Simulation summary

Within r2SCAN (VASP), substitutional Fe on the Ga site at the (111) intrinsic stacking fault in cubic GaAs in F-43m (charge 0) is found to have a magnetic moment of the iron atom on the lattice site closest to the fault of 3.57 Bohr magnetons and a magnetic moment of Fe far from the fault of 3.57 Bohr magnetons.

Within r²SCAN, substitutional Fe on the Ti site at a stacking fault on the (001) plane in orthorhombic TiSi2 in Fddd (with a shift of 1/4[110], axes b < a < c) is found to have a magnetic moment of the iron atom on the lattice site closest to the fault of 2.06 Bohr magnetons and a magnetic moment of Fe far from the fault of 2.07 Bohr magnetons.

Substitutional Fe on the B site at the (111) intrinsic stacking fault in cubic BN in F-43m (charge 0) was studied in r²SCAN, where its magnetic moment of the iron atom on the lattice site closest to the fault equals 0.74 Bohr magnetons and its magnetic moment of Fe far from the fault equals 3.67 Bohr magnetons.

Within r²SCAN, iron on an aluminum site at an antiphase domain boundary lying on (112) in cubic AlRu in Pm-3m (with a shift of 1/2[11-1], after sliding sideways from the ideal structure) is found to have a magnetic moment of the iron atom on the lattice site closest to the fault of 2.81 Bohr magnetons and a magnetic moment of Fe far from the fault of 2.80 Bohr magnetons.